Simulation summary

Within revTPSS, the H interstitial in TaNbC (#156) is found to have a change in total cell magnetisation on addition of one hydrogen atom of 0.00 μB.